- NiCoO2 [P21/m]: r2SCAN largest atomic moment 0.80 μB, magnetisation 0.00 T, lead of parallel spins over the best other order -13 meV per magnetic atom
- trigonal thallous oxide [P-3m1], carriers: holes: PBEsol, with HSE06's band energies acoustic phonons' share of the holes' resistance, to the nearest 5% 20 %, holes' density-of-states mass on HSE06's bands 1.87 mₑ
- orthorhombic Rh2Si [Pnma]: r2SCAN resistivity at 300 K of a square wire 8 nm wide in r2SCAN, with any correction for spin-orbit coupling 54.1 μΩ cm, Drude lifetime of the electrons at 300 K in r2SCAN, with any correction for spin-orbit coupling 9.3 fs, phonon-limited resistivity at 77 K by Ziman's formula in r2SCAN, with any correction for spin-orbit coupling 8.01 μΩ cm, plasma energy in r2SCAN, with any correction for spin-orbit coupling 3.13 eV, rise of the phonon-limited resistivity with temperature at 300 K in r2SCAN, with any correction for spin-orbit coupling 0.368 % per K, ratio of the highest to the lowest resistivity by direction in r2SCAN, with any correction for spin-orbit coupling 1.50
- tetragonal Al4CN2O [I-42m], temperature: 300: Boltzmann equation in PET-MAD, on a structure that the potential relaxed and DFT didn't share of the lattice thermal conductivity that is tunnelling between modes at 300 K by the Boltzmann equation in a learned potential 0.36 %, share of the heat-carrying phonons' scattering that is by four-phonon collisions at 300 K by the Boltzmann equation in a learned potential 3.4 %, free path beyond which half of the heat is carried at 300 K by the Boltzmann equation in a learned potential 79.4 nm, lattice thermal conductivity along a at 300 K by the Boltzmann equation in a learned potential 89.88 W/(m K), lattice thermal conductivity along b at 300 K by the Boltzmann equation in a learned potential 89.88 W/(m K), lattice thermal conductivity along c at 300 K by the Boltzmann equation in a learned potential 84.86 W/(m K)
- rhombohedral BeGaNS [R3m]: r2SCAN shear modulus 88 GPa, Young's modulus 219 GPa
- tetragonal Ga2SiTe [I-42d], carriers: holes: a model fitted to full electron-phonon transport (PBEsol, on bands fitted to HSE06's, with spin-orbit coupling) best power factor with holes, as a mean over directions, by a model fitted to full matrix elements 18 μW/(cm K²)
- triclinic nitrosonium hexafluorophosphate [P-1]: the Bethe-Salpeter equation for an X-ray absorption spectrum (on r2SCAN's bands) cross-section at the first peak of the O K edge by the Bethe-Salpeter equation 10.11 Mb
- monoclinic CaLa4O6 [C2/m]: r2SCAN least plasma energy over polarisations 0.17 eV, ratio of the second-greatest to the greatest of the three principal plasma energies 0.92, share of sunlight that a flat surface absorbs 61 %, transmittance of daylight through a film 10 nm thick 84 %, plasmonic quality −ε1/ε2 at 633 nm 0.36, reflectance at 633 nm 34 %
- TlSbO2 [Pbcm], gap: G0W0, wavelength: 248, period: 100, width: 30, height: 150: Meep, on r2SCAN with the gap of G0W0 from r2SCAN wire-grid extinction ratio at 248 nm 24.6 dB, wire-grid transmittance at 248 nm 40 %
- Cu4Ge3O8 [R-3m]: r2SCAN bulk modulus 159 GPa
- orthorhombic calcium zirconium sulfide [Pnma]: HSE06+D3 computed band gap 1.18 eV
- BaPd4Sb3 [Cmcm], (021) surface: r2SCAN (remark: perhaps lowered by a distortion) surface energy 0.57 J/m2
- rhombohedral Cu4Sn3 [R-3m]: r2SCAN density 7.77 g/cm³, cohesive energy 3.45 eV/atom, states at Fermi level 0.336 per eV per atom
- Ti2GaN [P63/mmc]: PBEsol resistivity times mean free path 16.0 10⁻¹⁶ Ω m², resistivity times mean free path, along the best axis 13.9 10⁻¹⁶ Ω m², resistivity times mean free path, along the worst axis 17.2 10⁻¹⁶ Ω m², spin polarisation of the current, negative for the minority spin 0.00 %, ratio of the highest to the lowest plasma frequency 1.02
- orthorhombic CoO8SnTa2 [Immm]: r2SCAN+U shear modulus 91 GPa, Young's modulus 238 GPa
- Na2ScInS4 [R-3m]: r2SCAN volume 20.5 Å³/atom
- rhombohedral ScTe2Tl [R-3m]: a fit to the RPA's screening (on r2SCAN's bands) inverse range of the screening 1.18 Å⁻¹
- Fe3Co2Ir3 [P4/mmm]: r2SCAN gain of a non-collinear order over the lowest collinear one 0.0 meV per magnetic atom, gain of a non-collinear order with the crystal held 0.0 meV per magnetic atom, gain of a non-coplanar order over the lowest flat or collinear one 0.0 meV per magnetic atom, gain of the lowest order found, collinear or not, over the try's own 0.0 meV per magnetic atom, net moment per magnetic atom with spins free to turn 2.64 μB, magnetisation with spins free to turn 1.52 T
- rhombohedral Mo2O11V2 [R-3m]: r2SCAN electronic permittivity 7.39
- Gd4Ga2O9 [P21/c]: r2SCAN free path beyond which half of the heat is carried at 300 K by the Boltzmann equation in r2SCAN 54.2 nm, share of the heat-carrying phonons' scattering that is by four-phonon collisions at 300 K by the Boltzmann equation in r2SCAN 7.3 %
- orthorhombic O6SbTeTl [Imma]: HSE06 computed band gap 3.09 eV
- LaZn10Al [I41/amd]: r2SCAN logarithmic mean energy of the phonons that couple in r2SCAN 14.0 meV, London penetration depth without defects in r2SCAN 60 nm, coherence length without defects in r2SCAN 1384 nm, product of λ and the phonons' mean square energy in r2SCAN 118 meV²
- rhombohedral lead manganite [R3m]: r2SCAN+U volume 12.4 Å³/atom
- rhombohedral Au3Ge3Li10Te2 [R3m]: r2SCAN shear modulus 19 GPa, Young's modulus 51 GPa